Simulation summary

At the rev-vdW-DF2 level, BaLaAsSe in R3m shows a calculated band gap of 0.71 eV.
At the GGA-PBEsol level, LaIrZn in P-62m shows a volume per atom of 20.2 Å3/atom.
According to HISS, a (110)-oriented Ga<sub>4</sub>Zn<sub>3</sub>Mg<sub>2</sub> surface in Fmmm, No. 69 (8.8 Å film) has a calculated band gap of 0.00 eV.
At the r2SCAN+SOC level, the point defect V<sub>Rh</sub><sup>×</sup> (site 1 of 3) in Sn<sub>3</sub>AgRh<sub>4</sub>Sr<sub>2</sub> in P-4m2, No. 115 (30-atom cell, from the pure elements) (remark: doubtful: it includes the strain energy of another functional's geometry) shows an E<sub>f</sub> of 1.40 eV.
According to HISS+SOC, a (010)-oriented ordered Hg<sub>0.75</sub>Zn<sub>0.25</sub>S surface in Cm, No. 8 (6.1 Å film) has a calculated minimum vertical band gap of 2.426 eV.
At the r²SCAN level, AlIn<sub>6</sub>P<sub>2</sub>As<sub>5</sub> in R3m, No. 160 shows a ΔE<sub>f</sub> of -0.41 eV/atom.
At the HSE level, PbInRu in Imma, No. 74 shows a DOS within ~0.4 eV of E<sub>F</sub> of 0.553 states/eV per atom and an ω<sub>max</sub>(Γ) of the simulation cell of 215.7 cm^-1.
According to PET-MAD-S 1.6 (machine-learned potential), CuSbSe in Pmn21 has a G<sub>H</sub> of 18.01 GPa, an E<sub>VRH</sub> of 49.64 GPa, a Poisson's ratio ν<sub>H</sub> in the Hill approximation of 0.378, a longitudinal wave speed c<sub>L</sub> in a polycrystal of 3.667 km/s, a transverse acoustic velocity v<sub>T</sub> in polycrystalline form of 1.622 km/s and an elastic Debye temperature θ<sub>D</sub> of 196.4 K.
At the GGA-PBEsol level, a (10-10)-oriented Ag<sub>5</sub>Au surface in P-62m, No. 189 (4.3 Å film) (remark: doubtful) shows a DOS within ~0.2 eV of E<sub>F</sub> of 0.340 states/eV per atom.
At the AM05 level, In3GaTeSeS2 in Pm shows a ΔE<sub>f</sub> of -0.43 eV/atom.
According to r2SCAN+D3(BJ), a (10-11)-oriented lanthanum lutetium oxide surface in R-3, No. 148 (9.6 Å film) has a conduction band minimum below the vacuum level of 0.84 eV.
At the HSE level, the point defect Tl<sub>In</sub> in InAgSSe in I2<sub>1</sub>2<sub>1</sub>2<sub>1</sub>, No. 24 (1 in 8) shows a calculated widest gap in the density of states around E<sub>F</sub> of 1.088 eV and a calculated HOMO-LUMO energy gap ΔE<sub>HL</sub> of 1.088 eV.
At the GGA-PBEsol level, the point defect Mn<sub>Co</sub> (12-fold site) in Co<sub>9</sub>YSi<sub>2</sub> in I4<sub>1</sub>/amd, No. 141 (1 in 18) shows a DOS within ~0.4 eV of E<sub>F</sub> of 1.133 states/eV per atom, a spin polarization near the Fermi level of -34.17 %, a total spin magnetic moment of the cell of 19.93 Bohr magnetons and a maximum atom-resolved spin moment of 2.729 Bohr magnetons.
According to r²SCAN, a (110)-oriented ordered Mg<sub>0.5</sub>Cd<sub>0.5</sub>Te surface in Pmc2<sub>1</sub>, No. 26 (4.0 Å film) has a calculated band gap of 2.76 eV.
According to HSE, a (110)-oriented Zr<sub>3</sub>Hf<sub>2</sub>C<sub>2</sub>N<sub>3</sub> surface in I4/mmm, No. 139 (6.9 Å film) (remark: doubtful: it includes the strain energy of another functional's geometry) has an E<sub>surf</sub> of 1.64 J m⁻².
According to r²SCAN, the point defect Zr<sub>Nb</sub> in cesium hexachloroniobate(V) in R-3m, No. 166 (1 in 4) has a total spin magnetic moment of the cell of 1 Bohr magnetons and a maximum atom-resolved spin moment of 0.109 Bohr magnetons.
According to r²SCAN, a (010)-oriented ScSbTe<sub>3</sub> surface in Pnma, No. 62 (8.4 Å film) has an average nearest-neighbor distance ⟨d<sub>NN</sub>⟩ of 2.795 Å, a z<sub>max</sub> − z<sub>min</sub> of the slab's atomic positions of 9.134 Å and a min. internuclear distance of 2.765 Å.
According to r²SCAN, ordered CuHg<sub>2</sub>AlTe<sub>1.5</sub>Se<sub>2.5</sub> in Pm, No. 6 has a density ρ of 6.660 g/cm³, an average nearest-neighbor distance ⟨d<sub>NN</sub>⟩ of 2.518 Å, a unit-cell edge length a of 7.051 Å, a b lattice parameter of 8.393 Å, a c lattice constant of 7.420 Å and a conventional unit-cell parameter β of 90.29 degrees.
According to HSE, the (110) surface of FeIrCo4 in Pmmm (8.2 Å film) (remark: not the ground state; doubtful: it includes the strain energy of another functional's geometry) has an E<sub>surf</sub> of 2.13 J m⁻².
According to r²SCAN, a (010)-oriented GaZn<sub>2</sub>LaGe surface in Imm2, No. 44 (8.6 Å film) has an average nearest-neighbor distance ⟨d<sub>NN</sub>⟩ of 2.668 Å, a z<sub>max</sub> − z<sub>min</sub> of the slab's atomic positions of 6.863 Å and a min. internuclear distance of 2.486 Å.
At the HSE level, the point defect v<sub>V</sub><sup>×</sup> in V<sub>2</sub>Ni<sub>2</sub>SrO<sub>8</sub> in R-3, No. 148 (52-atom cell) shows a calculated widest gap in the density of states around E<sub>F</sub> of 2.152 eV, a calculated HOMO-LUMO energy gap ΔE<sub>HL</sub> of 2.152 eV, a total spin magnetic moment of the cell of 3 Bohr magnetons and a maximum atom-resolved spin moment of 1.746 Bohr magnetons.
According to GGA-PBEsol, Te substituting for Se (site 1 of 2) in Y8C3NSe4 in R-3m (1 in 8) has a substitution energy E<sub>sub</sub> of 1.50 eV.
According to MACE-MPA-0 (machine-learned potential), a (010)-oriented VNbO<sub>5</sub> surface in P2<sub>1</sub>/m, No. 11 (3.7 Å film) has an E<sub>surf</sub> of 0.47 J m⁻².
At the GGA-PBEsol level, ZnCaCl<sub>4</sub> in I4<sub>1</sub>/a, No. 88 shows an average electron effective mass of 0.40 m_e.